CoPS (Pbca), element: P by r2SCAN, with a core hole → mean P 2p3/2 BE (with core hole) 128.54 eV, site-to-site spread in P 2p3/2 binding energy (max − min) 0.00 eV